V2W3Al [C2/m] was studied in DFT (r2SCAN), where its mean Bader charge (V) equals 0.55 e, its mean Bader charge (W) equals -0.64 e and its mean Bader charge (Al) equals 0.83 e.
Within r2SCAN+rVV10, C$_6$H$_8$Cl$_8$N$_4$Pt [Pnnm, #58] is found to have a mean Bader charge (Pt) of 1.09 e, a mean Bader charge (C) of 0.72 e, a mean Bader charge (N) of -1.31 e, a mean Bader charge (H) of 0.34 e and a mean Bader charge (Cl) of -0.37 e.
Mg4VRh5 [P4/mmm] was studied in DFT (r2SCAN), where its mean Bader charge (Mg) equals 1.58 e, its mean Bader charge (V) equals 1.23 e and its mean Bader charge (Rh) equals -1.51 e.
Within r2SCAN+rVV10, the cesium vanadium phosphide Cs$_6$VP$_4$ [P6$_3$mc, #186] is found to have a mean Bader charge (Cs) of 0.70 e, a mean Bader charge (V) of 1.29 e and a mean Bader charge (P) of -1.37 e.
CoW(PO4)2 [P21/m] was studied in r2SCAN+U, where its mean Bader charge (Co) equals 1.50 e, its mean Bader charge (W) equals 2.60 e, its mean Bader charge (P) equals 3.87 e and its mean Bader charge (O) equals -1.48 e.
Within DFT (r2SCAN), La$_3$WO$_6$(BO$_3$) [P6$_3$, #173] is found to have a mean Bader charge (La) of 2.24 e, a mean Bader charge (W) of 3.09 e, a mean Bader charge (B) of 2.39 e and a mean Bader charge (O) of -1.36 e.
the lithium thallium ruthenium chloride LiTlRuCl$_6$ [P312, #149] was studied in r2SCAN+rVV10, where its mean Bader charge (Li) equals 0.91 e, its mean Bader charge (Tl) equals 0.82 e, its mean Bader charge (Ru) equals 1.42 e and its mean Bader charge (Cl) equals -0.52 e.
Within DFT (r2SCAN), ordered Sr$_{0.75}$Ca$_{0.25}$Al$_2$ [P3m1, #156] is found to have a mean Bader charge (Sr) of 1.21 e, a mean Bader charge (Ca) of 1.29 e and a mean Bader charge (Al) of -0.61 e.
the zinc tin oxide ZnSnO$_2$ [C2/m, #12] was studied in DFT (r2SCAN), where its mean Bader charge (Zn) equals 1.30 e, its mean Bader charge (Sn) equals 1.31 e and its mean Bader charge (O) equals -1.30 e.
YRu4P12 [Im-3] was studied in DFT (r2SCAN), where its mean Bader charge (Y) equals 1.90 e, its mean Bader charge (Ru) equals 0.04 e and its mean Bader charge (P) equals -0.17 e.
Within DFT (r2SCAN), the strontium titanium oxide Sr$_3$TiO$_5$ [I4/mcm, #140] is found to have a mean Bader charge (Sr) of 1.59 e, a mean Bader charge (Ti) of 2.13 e and a mean Bader charge (O) of -1.38 e.
Within r2SCAN+rVV10, C$_{30}$H$_{24}$F$_8$N$_4$O$_8$ [P$\bar{1}$, #2] is found to have a mean Bader charge (C) of 0.55 e, a mean Bader charge (H) of 0.17 e, a mean Bader charge (O) of -1.24 e, a mean Bader charge (N) of -1.32 e and a mean Bader charge (F) of -0.68 e.
the sodium indium oxide Na$_5$InO$_4$ [Pmmn, #59] was studied in DFT (r2SCAN), where its mean Bader charge (Na) equals 0.85 e, its mean Bader charge (In) equals 1.64 e and its mean Bader charge (O) equals -1.47 e.
Within DFT (r2SCAN), the Au-Ga compound Au$_4$Ga [Cmmm, #65] is found to have a mean Bader charge (Au) of -0.21 e and a mean Bader charge (Ga) of 0.85 e.
Within r2SCAN+rVV10, Y2MoTe3O12 [Pnma] is found to have a mean Bader charge (Y) of 2.32 e, a mean Bader charge (Mo) of 2.73 e, a mean Bader charge (Te) of 2.42 e and a mean Bader charge (O) of -1.22 e.
Within DFT (r2SCAN), the magnesium palladium arsenide Mg$_5$Pd$_6$As [Cmmm, #65] is found to have a mean Bader charge (Mg) of 1.59 e, a mean Bader charge (Pd) of -1.28 e and a mean Bader charge (As) of -0.28 e.
Within DFT (r2SCAN), the Ca-La-Y-Ru compound CaLaY$_2$Ru [P4/mmm, #123] is found to have a mean Bader charge (Ca) of 1.00 e, a mean Bader charge (La) of 0.74 e, a mean Bader charge (Y) of 0.63 e and a mean Bader charge (Ru) of -2.99 e.
Within DFT (r2SCAN), the Zr-Nb-Fe compound ZrNbFe [Amm2, #38] is found to have a mean Bader charge (Zr) of 1.19 e, a mean Bader charge (Nb) of -0.30 e and a mean Bader charge (Fe) of -0.90 e.
Within DFT (r2SCAN), the Sr-Zn-Sn compound Sr$_2$Zn$_5$Sn$_3$ [Ibam, #72] is found to have a mean Bader charge (Sr) of 1.39 e, a mean Bader charge (Zn) of -0.16 e and a mean Bader charge (Sn) of -0.66 e.
the Mg-Zn compound Mg$_2$Zn [P6$_2$22, #180] was studied in DFT (r2SCAN), where its mean Bader charge (Mg) equals 1.27 e and its mean Bader charge (Zn) equals -2.54 e.
Within r2SCAN+rVV10, BaPt(CN)$_4$·4H$_2$O [C2/c, #15] is found to have a mean Bader charge (Ba) of 1.71 e, a mean Bader charge (Pt) of 0.65 e, a mean Bader charge (C) of 0.88 e, a mean Bader charge (O) of -1.24 e, a mean Bader charge (N) of -1.47 e and a mean Bader charge (H) of 0.62 e.
AuCr$_2$HS$_4$ [P$\bar{6}$m2, #187] was studied in DFT (r2SCAN), where its mean Bader charge (Au) equals 0.18 e, its mean Bader charge (Cr) equals 1.42 e, its mean Bader charge (H) equals 0.25 e and its mean Bader charge (S) equals -0.82 e.
Within DFT (r2SCAN), Y3Mg3IrCu2 [P-62m] is found to have a mean Bader charge (Y) of 1.53 e, a mean Bader charge (Mg) of 1.36 e, a mean Bader charge (Ir) of -3.96 e and a mean Bader charge (Cu) of -2.36 e.
the praseodymium iridium germanide PrIrGe [Pnma, #62] was studied in DFT (r2SCAN), where its mean Bader charge (Pr) equals 1.46 e, its mean Bader charge (Ir) equals -1.29 e and its mean Bader charge (Ge) equals -0.17 e.